PET-MAD-S 1.6 (machine-learned potential) run on ScMoC₂ (P6₃/mmc, No. 194) finished: formation energy = -0.56 eV atom⁻¹
GGA-PBEsol run on TlInSe₂O₆F₂ (Pm, No. 6) finished: atomic volume = 15.5 Å^3/atom
GGA-PBEsol run on Pb₂AlTaO₆ (Fm3̄m, No. 225), (001) biaxial strain, ε = -1% finished: atomic volume = 11.9 Å^3/atom
PET-OMat-S (machine-learned potential) run on CoCrN₂ (P6₃mc, No. 186) finished: C44 = 71.61 GPa, Poisson's ratio (Hill) = 0.300, speed of sound (longitudinal, polycrystalline) = 8.239 km/s, v_t (polycrystal) = 4.406 km/s, Debye temperature from elastic wave velocities = 715.6 K
r²SCAN run on Si₂CGe (Fmm2, No. 42) finished: lattice parameter a = 3.493 Å, b = 8.848 Å, c-axis lattice parameter = 8.467 Å, mass per unit volume = 3.574 g/cm3, avg. NN distance r_NN = 1.958 Å, average nearest-neighbor distance around C (CN = 4) = 1.991 Å
PET-MAD-S 1.6 (machine-learned potential) run on Be₂Mg₂STe₃ (Pmm2, No. 25) finished: G_H = 23.95 GPa, aggregate Young's modulus Y (VRH) = 61.62 GPa, Poisson's ratio (Hill) = 0.287, speed of sound (longitudinal, polycrystalline) = 4.490 km/s, v_t (polycrystal) = 2.456 km/s, Debye temperature from elastic wave velocities = 278.2 K
LDA run on CN₆O (Pnma, No. 62), at 4 gigapascals finished: calculated minimum direct band gap = 3.350 eV
PET-OMAD-S+D3(BJ) (machine-learned potential) run on RbBaSbCl₆ (P312, No. 149) (remark: doubtful: it relaxed to a cell whose proportions differ from the given one's by over 8%) finished: atomic volume = 33.7 Å^3/atom